{"compound": "SrCu2Si", "space_group": "P6_3/mmc, No. 194", "method": "DFT-HSE06", "B_0 [GPa]": 63}